* amorphous In-Ga-Zn-O (In:Ga:Zn = 4:2:3), Ga atom (bonded to 4 O; 3.96 Å from the defect) at interstitial H (charge -1; as a hydroxyl; nearest metals Zn at 2.3 Å, Zn at 2.3 Å, Zn at 2.5 Å, In at 2.7 Å and In at 3.1 Å): r2SCAN (remark: such values missed their lab check; a learned potential made the glass; it may ionize in a larger cell; metals trap two of the electrons, and in HSE06 such forms are almost never as stable as charge +1) quadrupole interaction constant C_Q of the ⁷¹Ga nucleus 21.0 MHz, asymmetry parameter of the nuclear quadrupole interaction 0.63
* rutile TiO2 with 2 Al_Ti and 1 V_O per 16-f.u. cell, lowest-energy config. found, (110) film, 0% biaxial strain, SG Cm, ideal rutile axes a ≤ b, single-domain, 0 K, const. strain: PBEsol (remark: the same calculation in r2SCAN+rVV10 missed its lab check; functionals disagree on whether it's polar; for one orientation of the dopants; the cell is polar, so this may be a frozen ferroelectric's response; undoped rutile TiO2 comes out much too soft) minimum principal static relative permittivity 71.3, middle eigenvalue of ε_static 154, ε_static (largest eigenvalue) 292
* gaseous BiH, name: bismuth monohydride: binary-encounter-Bethe (BEB) theory on Hartree-Fock orbitals with an ωB97M-V threshold (remark: not checked against measurements) total ionisation cross section σ_ion for 10 eV electrons 0.847 Å², total ionisation cross section σ_ion for 12 eV electrons 1.77 Å², total ionisation cross section σ_ion for 15 eV electrons 3.08 Å², total ionisation cross section σ_ion for 20 eV electrons 4.49 Å², total ionisation cross section σ_ion for 30 eV electrons 5.88 Å², total ionisation cross section σ_ion for 50 eV electrons 6.26 Å²
* gaseous P(NCO)3, name: tris(isocyanato)phosphine: ωB97M-V//ωB97X-D3(BJ) contribution of nitrogen 2p atomic orbitals to the molecular orbital that loses an electron on vertical ionization 32 %, contribution of phosphorus 3p atomic orbitals to the molecular orbital that loses an electron on vertical ionization 30 %, contribution of phosphorus 3s atomic orbitals to the molecular orbital that loses an electron on vertical ionization 18 %, contribution of oxygen 2p atomic orbitals to the molecular orbital that loses an electron on vertical ionization 14 %, root-mean-square orbital radius r_rms of the electron removed by vertical ionization 2.1 Å
* bixbyite indium oxide, diffusion of interstitial Co, path: the lowest for long-range travel, charge +2: HSE06 (remark: a rival form or path lies close; the supercell may bias an open shell's anisotropy; not checked against measurements) lowest principal value of the elastic dipole difference, saddle point minus orientation-averaged ground state (positive = expansive) -0.4 eV, intermediate principal value of the saddle-point elastic dipole tensor relative to the orientation-averaged ground state (positive = expansive) 9.4 eV, max. principal value of the migration dipole tensor, transition state minus orientational average of the ground state (> 0 for expansion) 11.5 eV
* Hf(OiPr)4 adsorbed on α-cristobalite SiO2(101) with 2.4 OSiMe3 and 2.4 OH per nm², non-dissociative adsorption, θ = 0.61 nm⁻²: rev-vdW-DF2//r²SCAN+rVV10 (remark: not checked against measurements; one of several forms of this termination; counts from the monomer, though the vapour can be largely dimers) adsorption energy, defined as E(adsorbate/surface) − E(surface) − E(free adsorbate) -0.76 eV
* MoHO2F* → MoO2F* + H* on Mo(110): RPBE//rev-vdW-DF2 (remark: this method puts whole depositions too far uphill) ΔE of reaction with adsorbates at infinite separation -0.21 eV
* gaseous RuCp(allyl)(CO): PBE0-D3(BJ) d_min(Ru-C), central atom to ligand 1.845 Å, longest Ru–C distance from central atom to ligand 2.246 Å, intrinsic atomic orbital (IAO) charge of the central Ru atom 0.64 e, net Bader charge on the Ru center 0.70 e
* electron-induced cleavage of a free TaCl3(NH2) molecule into neutral TaCl3, the NH2⁺ fragment ion and 2 outgoing electrons: PBE0-D3(BJ)//ωB97X-D3(BJ) (remark: not checked against measurements; a ground state's spin is unsure) reaction threshold energy from thermochemistry at 0 K 15.18 eV
* diamond cubic silicon, N in an interstitial position paired with C in an interstitial position, charge -1, Cs symmetry, local vibrational mode: the 4th highest of 6: r2SCAN isotopic shift in harmonic frequency on replacing the defect's ¹⁴N with ¹⁵N -16.3 1/cm, change in harmonic wavenumber when one silicon-28 atom 1.74 Å from the defect's nitrogen is replaced by silicon-30 -5.2 1/cm
* orthorhombic antipolar HfO2 (space group No. 61, Pbca) containing scandium on 6.25% and tantalum on 6.25% of its cation sites, fully relaxed, single Hf28Sc2Ta2O64 SQS: r2SCAN (remark: not checked against measurements) min(apc, bpc, cpc) 4.994 Å, intermediate pseudo-cubic cell parameter 5.053 Å, length of the longest pseudocubic cell edge 5.219 Å
* interstitial H near the interface of Al2O3 on 4H-SiC(0001), 1.2 Å into the amorphous Al2O3 from interface 1, the Si face, (0001), of 4H-SiC against Al2O3, bonded to 1 O at charge +1, bonded to 2 Al at charge -1, Fermi level at the VBM of 4H-SiC, against H2 molecules: HSE06 (remark: one site in one model; includes a wider rearrangement of the stack; not checked against measurements) E_form(q = +1) -2.17 eV
* amorphous HfO2 between TiN(001) electrodes with 5.2 more O per nm², Ti atom (bonded to 6 N at 2.11 to 2.15 Å; 4.3 Å into the electrode from the electrode's outer plane) in a stack: LAK ΔSCF on r²SCAN geometries (remark: atoms' shifts narrowly missed their lab check; one small model of the interface; the stack has a lower, rebuilt form) EB(Ti 2p3/2) relative to EF, calibrated to one measured peak 454.94 eV, Ti 2p core-level shift (CLS) with respect to the mean line inside the electrode 0.01 eV
* cleavage by aqueous HF of the Zr–N bond in a Zr(OH)3-NHZr(OH)3 cluster modeling the oxidized surface of zirconium nitride, 3 extra explicit H2O, [etchant] = 1 M, incoming ligand coordinates to the metal first: LC-ωPBE-D3(BJ)/SMD//B3LYP-D4 (remark: this method missed its lab check; the change with temperature is unreliable; rough, as its top isn't a saddle; the metal has fewer neighbors than in many solids, so may react far more easily than its film; the metal may hold too few waters; ωB97M-V's barriers on metals are below measured ones; forms with a further bridge, which can be much lower, were left out) log10 of the reaction rate per bond in 1/s from the Eyring equation at 80 °C with 1 M etchant 5.3
* amorphous InGaZnO4 (cooled at 270 K/ps), Zn atom (neighbours O at 1.80, 1.92 and 2.01 Å; nearest metal Ga at 3.08 Å; 2.19 Å from the defect) at an O vacancy holding one H (charge 0; as H on metal; the missing O was bonded to 2 In and 1 Ga; nearest metals In at 2.0 Å, Zn at 2.2 Å, Zn at 2.6 Å, Zn at 2.7 Å and Ga at 2.9 Å): HSE06 on r²SCAN geometries (remark: a learned potential made the glass; it may ionize in a larger cell) atomic s spin population ρs in the PAW sphere 0.000 electrons, p-orbital spin population in the atom's PAW sphere 0.004 electrons, d-orbital spin population in the atom's PAW sphere 0.006 electrons
* gaseous AsOBr3, name: tribromooxoarsenic: ωB97M-V without VV10//ωB97X-D3(BJ) permanent dipole moment (PDM) 2.90 D
* gas-phase reaction BF3 + H2S → BF2(SH) + HF: PBE0-D3(BJ) (remark: not checked against measurements; the barrier from the reactants' complex may be much higher) enthalpy of activation at 298 K (one step, relative to separated reactants) 106.0 kJ mol⁻¹, activation entropy at 298 K and 1 bar for a single step, relative to separated reactants -143 J/(mol K)
* CsCl-type RhAl(110) / C11b WSi2(110) junction, bottom-to-top order, 11:8 surface-cell match, maximum strain 2.1%, 13° twist between close-packed rows of successive crystals: PBEsol with spin–orbit coupling + Landauer transport (remark: the same calculation in r2SCAN missed its lab check on sharp joins of pure metals; an idealized interface; sensitive to the cell, as the crystal has few channels) RA product 15.0 fΩ m², mean probability of reflection for electrons arriving from the underlying RhAl 88.3 %, mean electron reflection probability for incidence from the upper WSi2 60.9 %, ballistic Landauer conductance per unit area 0.04982 ×10¹⁵ S/m²
* elementary step Al(CH3)2Cl2* → Al(CH3)Cl2* + CH3* on Al3Sc(111) with mixed Al/Sc termination: RPBE//rev-vdW-DF2 (remark: this method puts whole depositions too far uphill) ΔE of reaction with adsorbates at infinite separation -0.09 eV
* amorphous InZnO_x (In/Zn = 1/1), In atom (neighbours O at 2.09, 2.14, 2.14, 2.14 and 2.25 Å; nearest metal In at 2.92 Å; 4.5 Å from the defect) at an O vacancy (charge +1; the missing O was bonded to 3 In; nearest metals In at 1.9 Å, In at 2.1 Å, In at 2.7 Å, Zn at 3.0 Å and Zn at 3.3 Å): HSE06 on r²SCAN geometries (remark: not checked against measurements; a learned potential made the glass; this method's Ga and In couplings were 30 to 70% too small in two measured radicals; the isotropic part lacks core polarization; this form is never the stable one in HSE06) ¹¹⁵In isotropic hyperfine coupling constant -18.2 MHz, ¹¹⁵In hyperfine coupling tensor principal component (smallest in magnitude) -17.0 MHz, intermediate-magnitude principal value of the ¹¹⁵In hyperfine tensor -18.7 MHz, largest-magnitude principal value of the ¹¹⁵In hyperfine tensor -18.8 MHz
* non-crystalline MoO3 bearing 4.1 surface OH per nm² as a stand-in for the native oxide of Mo metal in comparison with non-crystalline SiO2 bearing 4.1 surface OH per nm², initial uptake of Mo(CO)6 with no inhibitor, precursor pressure of 10 Pa: transition-state theory on r²SCAN+rVV10 (no better than guessing on published processes) (remark: this method missed its lab check on sticking probabilities; first steps on ideal surfaces, not a film's selectivity; one patch of a glass that a learned potential made; the slab has a lower form; this approach missed its lab check on selectivity; uptake on oxidised Mo is rough) log10 of the uptake rate ratio, surface-oxidized Mo versus SiO2, 150 °C -3.2, log10 of the uptake rate ratio, surface-oxidized Mo versus SiO2, 250 °C -2.6, log10 of the uptake rate ratio, surface-oxidized Mo versus SiO2, 350 °C -2.1
* Br in place of one Ir atom in the top plane of the stepped Ir(211) surface, Br relaxes off the site: rev-vdW-DF2 (remark: this method missed its lab check on pure metals) substitution energy of Br for Ir (Br referenced to gas-phase HBr minus ½ H2, Ir to solid Ir) -1.37 eV, energy of the impurity at this site relative to the same kind of site 4.6 Å deep (negative means more stable here) -6.10 eV
* substitutional Hf impurity at a lattice site 3.0 Å beneath the (10-10) surface of Ru: rev-vdW-DF2 h_Hf above the clean-surface top atomic plane -2.97 Å, off-site displacement of Hf 0.03 Å, shortest Hf–Ru distance 2.69 Å, QTAIM charge of Hf 1.42 e, largest shift in a host atom's position 0.09 Å
* amorphous In-Ga-Zn-O (In:Ga:Zn = 1:3:6), Ga atom (bonded to 4 O at 1.78 to 1.88 Å), defect-free quenched configuration #2: HSE06 on r²SCAN geometries (remark: such values missed their lab check; a learned potential made the glass) quadrupole interaction constant C_Q of the ⁷¹Ga nucleus -20.4 MHz